Formula; Symmetry; Case; Theory; Temperature of its mean structure's first change of symmetry in dynamics under a potential corrected by DFT [K]
CsTa3O6(SeO3)2; P-3m1; -; PET-MAD corrected by r²SCAN, by heating in classical dynamics; 112
NeSi3O6; R-3m; temperature: 1200; PET-MAD corrected by r²SCAN, by heating in classical dynamics; 188